First-principles data

compound & symmetry & case & functional & remark & result \\
\hline
Ga3AlP2As2 & Fmm2 & +1.5% biaxial strain in (100), no Poisson relaxation & PET-MAD-S 1.6+D3(BJ) (machine-learned potential) & - & strain energy per atom 5.426 meV/atom; average in-plane stress (σxx + σyy)/2 (tensile > 0) 2.608 GPa \\
NbW2Mo8 & C2/m & +2.4% biaxial strain in (001), no Poisson relaxation & MACE-MPA-0 (machine-learned potential) & - & strain energy per atom 36.23 meV/atom; average in-plane stress (σxx + σyy)/2 (tensile > 0) 14.06 GPa \\
Pb5S2Se2Te & C2/m & -0.75% strain applied along the [010] axis & r²SCAN & - & strain energy per atom 0.675 meV/atom; uniaxial stress (tension positive) -0.951 GPa \\
3R-LaCuO2 & - & (10-10) biaxial strain, ε = +0.8% & PBEsol+D3(BJ)-ATM & - & strain energy per atom 1.339 meV/atom; average in-plane stress (σxx + σyy)/2 (tensile > 0) 1.545 GPa \\
V4Co5Sb5 & I-4 & (100) biaxial strain, ε = +1% & r²SCAN & - & strain energy per atom 2.797 meV/atom; average in-plane stress (σxx + σyy)/2 (tensile > 0) 2.672 GPa \\
RhCo7 & Fm-3m & (001) biaxial strain, ε = +1.5% & PET-OMat-S (machine-learned potential) & - & strain energy per atom 3.206 meV/atom; average in-plane stress (σxx + σyy)/2 (tensile > 0) 2.875 GPa \\
CrVZrN3 & P3m1 & +1.5% biaxial strain in (0001), no Poisson relaxation & PET-OMat-S (machine-learned potential) & - & strain energy per atom 6.208 meV/atom; average in-plane stress (σxx + σyy)/2 (tensile > 0) 6.306 GPa \\
cyclohexasulfur (sulfur) & - & (0001) biaxial strain, ε = +2.25% & PET-OMAD-S+D3(BJ) (machine-learned potential) & doubtful: it relaxed to a cell whose proportions differ from the given one's by over 8% & strain energy per atom 3.159 meV/atom; average in-plane stress (σxx + σyy)/2 (tensile > 0) 1.099 GPa \\
InSb & Cmcm & +4.5% shear strain between [010] and [100] & r²SCAN & doubtful & strain energy per atom 4.447 meV/atom \\
Hg3Zn2S5 & I-4m2 & +1% strain applied along the [001] axis & Stillinger-Weber (force field) & - & strain energy per atom 0.387 meV/atom; uniaxial stress (tension positive) 0.546 GPa \\
Fe3Ni5 & R-3m & (0001) biaxial strain, ε = -0.8% & PET-OMat-S (machine-learned potential) & - & strain energy per atom 1.757 meV/atom; average in-plane stress (σxx + σyy)/2 (tensile > 0) -3.233 GPa \\
Ga4AlInN6 & Cmmm & -0.8% strain applied along the [001] axis & rev-vdW-DF2 & - & strain energy per atom 0.457 meV/atom; uniaxial stress (tension positive) -1.793 GPa \\